Simulation summary

At the r2SCAN meta-GGA level, spinel CuCr2Te4(111) surface shows a vacuum work function of 4.7 eV.